First-principles data

Task: estimate the r2SCAN+rVV10 result for tetrakis(dimethylamido)hafnium adsorbed on a full inhibitor layer of (dimethylamino)trimethylsilane (bound by SiMe3(NMe2) → SiC3H9* + C2H6N*; 1.3 per nm²) on bare C54 TiSi₂(001) surface (cell footprint 1.57 nm²) (remark: the slab has a lower form).
Answer: shortest distance from the molecule's H to an inhibitor's C 2.58 Å, height of the precursor's Hf above the undisturbed layer's top heavy atom 2.7 Å and net Bader charge of the adsorbed molecule -0.03 e